Simulation summary

Q: What does LAK on r²SCAN geometries give for a Ga atom (bonded to 4 O; 3.82 Å from the defect) at interstitial H (charge -1; as H on metal; nearest metals In at 1.8 Å, Ga at 2.8 Å, In at 3.1 Å, In at 3.1 Å and Zn at 3.2 Å) in amorphous InGaZnO4 of low density (4.75 g/cm³) (remark: such values missed their lab check; a learned potential made the glass; usually not the lowest form at this charge)?
A: The ⁷¹Ga quadrupolar coupling constant C_Q is -11.2 MHz.